| Compound | Symmetry | Functional | Remark | Result |
|---|---|---|---|---|
| Ag7Sn | Fm-3m | r2SCAN+rVV10+SOC | doubtful | D(E) averaged from about 0.4 eV below to about 0.4 eV above EF 0.269 states/eV per atom |
| Zn4PdHf | P4/mmm, no. 123 | r2SCAN | - | D(E) averaged from about 0.2 eV below to about 0.2 eV above EF 0.429 states/eV per atom |